Computed values

* TiCp adsorbed on Si-terminated C49-TiSi2(021) (axes a < c < b): rev-vdW-DF2 (remark: this method missed its lab check) formation energy w.r.t. Ti(s) + CH4(g) + H2(g) 2.84 eV
* S substituting for one Rh atom 0.7 Å beneath the stepped Rh(211) surface, S does not stay on-site when relaxed: r2SCAN+rVV10 on rescaled rev-vdW-DF2 geometries (remark: the same calculation in rev-vdW-DF2 missed its lab check on pure metals; the slab may have a lower magnetic state; metastable, as a structure with a displaced host atom lies over 1 eV lower) substitution energy of S for Rh (S referenced to gas-phase H2S minus H2, Rh to solid Rh) -0.97 eV
* incoming H atom adsorbed on Ir(111) with 3.9 F per nm² already on the surface, supercell area of 1.03 nm²: rev-vdW-DF2 shortest interfacial H–Ir bond, adsorbate H to surface Ir 1.60 Å
* gas-phase dissociative electron attachment e⁻ + InMe(NH2) → InMe + NH2⁻: ωB97M-V//ωB97X-D3(BJ) (remark: not checked against measurements) thermodynamic threshold energy at 0 K 0.97 eV
* Al2O3 on the cation-terminated (001) face of In0.5Ga0.5As, O atom (bonded to 2 Al at 1.73 to 1.83 Å with an angle of 131°; 4.6 Å from the defect's centre; 2.7 Å into the amorphous Al2O3 from the interface) at an As vacancy (charge +3; 1.9 Å into the In0.5Ga0.5As from the interface) in a stack: PBEsol ΔSCF on HSE06 geometries (remark: atoms' shifts narrowly missed their lab check; one small model of the interface; the alloy is an ordered stand-in; includes a wider rearrangement of the stack; a bond of the stack has broken; not converged with the cell's size) XPS binding-energy shift of O 1s from the same atom's defect-free value 0.54 eV, initial-state part of the defect-induced O 1s BE shift (same atom, with vs. without the defect) 0.53 eV
* B-tantalum(V) oxide, Cr_i defect: DFT (r2SCAN) minimum Cr–O interatomic distance in charge state +6 1.66 Å, minimum Cr–O interatomic distance in charge state +5 1.68 Å, minimum Cr–O interatomic distance in charge state +4 1.77 Å, minimum Cr–O interatomic distance in charge state +3 1.93 Å, minimum Cr–O interatomic distance in charge state +2 1.96 Å, minimum Cr–O interatomic distance in charge state +1 1.96 Å
* 4H-SiC (P63mc), Mg on Si's site next to a vacancy of C, 4H polytype, charge -1, spin 1/2, on the hexagonal site of C and the quasi-cubic site of Si, about Cs symmetry, nucleus: Si with 3 C at 1.88 Å, with the most spin: hybrid DFT (HSE06) N↑ − N↓ in the atom's Voronoi cell 0.390 electrons, atomic s spin population ρs (PAW sphere) 0.040 electrons, integrated p spin density inside the atomic PAW sphere 0.150 electrons, d contribution to the site's PAW-sphere spin magnetisation 0.002 electrons
* single Mo atom on freestanding 1T-ZrS2 monolayer with two S vacancies at nearest sites on opposite faces: r2SCAN+rVV10 (remark: this method missed its lab check; includes a lasting relaxation of the sheet; the empty opening is metastable) maximum binding energy over all sites, relative to the free atom (positive = bound) 3.89 eV, lowest-energy-site energy with respect to bulk molybdenum 2.10 eV, ΔE_min (ref. adatom on pristine sheet) -0.33 eV
* the reaction Ti(N(CH3)2)3Cp(g) + 2 Al(CH3)2Cl(g) + 15/2 H2(g) → TiAl(s) + Al(CH3)Cl2(g) + 3 HCN(g) + 11 CH4(g): ωB97M(2) with measured sublimation enthalpies and rev-vdW-DF2's formation energy of the solid (remark: the same calculation in ωB97M-V missed its lab check) enthalpy of reaction at 298 K -3.21 eV
* free-standing (-111) slab of monoclinic (P21/c) ZrO2 with 6 cation layers, bare, doped with 1 Si for Zr per 44 Å² cell, dopants in the second cation layer: r2SCAN on r2SCAN+rVV10 geometries (remark: the same calculation in r2SCAN+rVV10 missed its lab check) Si segregation energy relative to the slab centre (negative if favourable) -0.044 eV per Si
* alpha-quartz silicon dioxide, Sn_Si–B_Si complex, charge 0, spin 1/2, about C1 symmetry, nucleus: O with 1 B at 1.50 Å and 1 Sn at 1.97 Å, with the most spin: PBEsol on HSE06 geometries (remark: the sign means little, as η is near 1) ¹⁷O quadrupole coupling constant 6.29 MHz
* TiN(111), with a full layer of O in the places of the next N, and H on one O in three, reaction OH* + BuSH → SBu* + H2O (BuSH = butanethiol), 0.93 nm² cell, gas at 10 Pa: transition-state theory on optB88-vdW//r2SCAN+rVV10 (remark: r2SCAN+rVV10 missed its lab check on sticking probabilities) log10 of the net rate per site in s⁻¹ at 150 °C, ignoring competing reactions -26.5, log10 of the net rate per site in s⁻¹ at 250 °C, ignoring competing reactions -21.7, log10 of the net rate per site in s⁻¹ at 350 °C, ignoring competing reactions -18.4, log10 of the net rate per site in s⁻¹ at 450 °C, ignoring competing reactions -16.0
* interstitially incorporated H close to where the HfO2/SiO2 stack meets a strained Si0.75Ge0.25(001) layer pseudomorphic to Si, depth 0.4 Å in Si0.75Ge0.25 from interface 4 between its lower (001) face and SiO2, coordinated by 2 Si at q = +1, by 1 Si at q = -1: TASK (remark: one site in one model; a metastable level in HSE06; the same calculation in HSE06 missed its lab check) (+1/0) charge transition level above the VBM of Si0.75Ge0.25 0.63 eV
* gaseous TaClBr, name: bromochlorotantalum: ωB97X-D3(BJ) (remark: a ground state's spin is unsure) distance between the tantalum and chlorine atoms 2.293 Å, distance between the tantalum and bromine atoms 2.438 Å, Br–Ta–Cl valence angle 179 deg
* gas-phase dissociative electron attachment e⁻ + SiH3(NEt2) → SiH3 + NEt2⁻: PBE0-D3(BJ)//ωB97X-D3(BJ) (remark: not checked against measurements) thermodynamic threshold energy at 0 K 2.96 eV
* amorphous In-Ga-O with In:Ga = 1:1, O atom (bonded to 2 In and 1 Ga at 1.82 to 2.16 Å), quenched structure 4, no defects: HSE06 on r2SCAN geometries (remark: such values missed their lab check; a learned potential made the glass) NQCC C_Q for ¹⁷O 5.75 MHz
* product adduct in the gas-phase ligand-exchange reaction of ZnCl2 with AlI3 to give ZnClI and AlClI2, S = 0: ωB97X-D3(BJ) Zn–Cl separation for the bond that undergoes scission in the reaction 2.49 Å, MBO of the Zn–Cl bond that breaks in the reaction 0.42, Al–I separation for the bond that undergoes scission in the reaction 5.15 Å, MBO of the Al–I bond that breaks in the reaction 0.00, r_Zn–I (bond formed during the reaction) 2.42 Å, Zn-I MBO (bond formed on reaction) 1.17
* AlCl_ads → Al_ads + Cl_ads on the (111) surface of molybdenum: r2SCAN+rVV10//rev-vdW-DF2 (remark: the same calculation in rev-vdW-DF2 missed its lab check) activation barrier relative to the adsorbed reactant 0.15 eV, transition-state energy relative to the gas-phase reactant -3.99 eV
* gaseous AlH(NiPr2), name: (diisopropylamido)hydridoaluminium: binary-encounter-Bethe (BEB) theory on Hartree-Fock orbitals with an ωB97M-V threshold (remark: not checked against measurements) electron-impact total ionization cross section (TICS) at 8 eV 0.240 Å², electron-impact total ionization cross section (TICS) at 10 eV 0.814 Å², electron-impact total ionization cross section (TICS) at 12 eV 1.50 Å², electron-impact total ionization cross section (TICS) at 15 eV 3.36 Å², electron-impact total ionization cross section (TICS) at 20 eV 8.11 Å², electron-impact total ionization cross section (TICS) at 30 eV 15.0 Å²
* calcium- and hafnium-codoped wurtzite AlN, with 16.7% and 16.7% of cation sites occupied, respectively, (0001) growth plane, -3% biaxial strain, disorder represented by a single quasi-random Al32Ca8Hf8N48 supercell: DFT (PBEsol) (remark: not checked against measurements) a 3.204 Å, c lattice parameter 5.294 Å
* the reaction AlFI2* → AlFI* + I* on Al/Ir-terminated IrAl(110): optB88-vdW//rev-vdW-DF2 (remark: this method puts whole depositions too far uphill) reaction energy for separately adsorbed reactants and products 0.05 eV
* amorphous Si-O-C network in which 9% of the atoms are C and none are H (model stoichiometry Si42C10O64), reaction Si-O + H2O → Si-OH + H-O of one molecule with one Si-O bond, single typical site: bond length 1.61 Å, Si under attack with 4 O neighbors, departing O with 2 Si neighbors and a bond angle of 129°: rev-vdW-DF2 on r2SCAN+rVV10 geometries (remark: the same calculation in r2SCAN+rVV10 missed its lab check on reaction energies; the glass is a bond-switching model; the attacked bond doesn't fully break) ΔE_rxn (vs. free molecule + empty glass, negative = favourable) 0.44 eV
* NH3 adlayer on the Al/Ni-terminated NiAl(110) surface, supercell area of 0.94 nm²: harmonic free energies on RPBE//rev-vdW-DF2 (remark: not checked against measurements; rough, and ignores reactions) equilibrium θ under NH3 (10 Pa, 200 °C) 0.0 per nm², equilibrium θ under NH3 (10 Pa, 300 °C) 0.0 per nm², equilibrium θ under NH3 (10 Pa, 400 °C) 0.0 per nm²
* gaseous MoF2: PBE0-D3(BJ) interatomic distance between the central molybdenum atom and the fluorine atom of the ligand 1.871 Å, IAO partial charge of the central Mo atom 1.07 e, Bader partial charge on the Mo centre 1.36 e
* clean ruthenium (0001) surface, reaction HfCp(NMe2)3 → C11H22HfN3* + H* (by C-H scission; HfCp(NMe2)3 = (cyclopentadienyl)tris(dimethylamido)hafnium) at a full inhibitor layer of benzotriazole (bound by benzotriazole → C6H5N3*; 1.9 per nm²), less one molecule per cell,, surface cell area 1.57 nm²: r2SCAN+rVV10 (remark: not checked against measurements) reaction energy with the products still adsorbed, referenced to the separated reactants -2.25 eV
* the gas-phase dissociative electron attachment e⁻ + GeCl(NH2)2 → Ge(NH2)2 + Cl⁻: PBE0-D3(BJ)//ωB97X-D3(BJ) (remark: not checked against measurements) thermodynamic threshold energy at 0 K -1.38 eV
* GaN(10-10), with one NH2 on each top Ga and one H on each top N, reaction N-GaMe2* + NH3 → N-GaMe(NH2)* + CH4 (co-reactant's ligand exchange; following N-H* + GaMe3 → N-GaMe2* + CH4; the grafted Ga is bonded to one N and one NH2 of the surface), 0.99 nm² cell: r2SCAN+rVV10 (remark: this method missed its lab check on barriers) activation barrier from the adsorbed state 2.04 eV, transition-state energy relative to the separated reactants 1.56 eV, ΔE‡_rev (adsorbed products) 1.92 eV
* oxidation of a model Si(100) site by H2O2 in water (Si-Si bond of SiH2-Si, edge of a Si10 cage with H caps), with 3 extra water molecules treated explicitly, 1 mol L⁻¹ etchant, oxidation via a multistep mechanism: r2SCAN-D4/SMD//B3LYP-D4 (remark: this method missed its lab check; the change with temperature is unreliable; a lower path may exist) log₁₀(k_TST/s⁻¹) per bond (80 °C, [etchant] = 1 M) -3.8
* gaseous RhOF, name: fluorooxorhodium: ωB97M-V//ωB97X-D3(BJ) multiplicity of the electronic ground state 3
* gas-phase dissociative ionization e⁻ + Ti(NH2)(NMe2)2 → Ti(NH2)(NMe2)⁺ + NMe2 + 2 e⁻: PBE0-D3(BJ)//ωB97X-D3(BJ) (remark: not checked against measurements) thermodynamic threshold energy at 0 K 9.45 eV
* Ti(CH3CH(CH3)O)3 on Al-terminated Al3Ti(110): RPBE//rev-vdW-DF2 (remark: the same calculation in rev-vdW-DF2 missed its lab check) reaction energy to form it from solid titanium and gaseous CH4, H2O and H2 4.16 eV
* nickel disilicide (No. 225), Vac_Si defect: RPBE + dilute-defect thermodynamics with r2SCAN vibrations (remark: the same calculation in r2SCAN missed its lab check on diffusion in compounds; which defect holds an off-stoichiometry is unsure) lg cd at thermal equilibrium, 400 °C, stoichiometric material, cd per lattice site -5.3, lg cd at thermal equilibrium, 400 °C, +0.2 at.% Ni off stoichiometry, cd per lattice site -4.3, lg cd at thermal equilibrium, 400 °C, +0.2 at.% Si off stoichiometry, cd per lattice site -6.6